Computed values

* neodymium manganese oxide (Nd₂MnO₄) (I4/mmm): PBEsol+SOC largest local spin magnetic moment μ_spin 3.003 μ_B, maximum absolute m_orb over all atomic sites 2.273 μ_B
* BeCN₂ (I4̄2d), +1.5% biaxial strain parallel to (001): PBE0 calculated min. direct gap 6.758 eV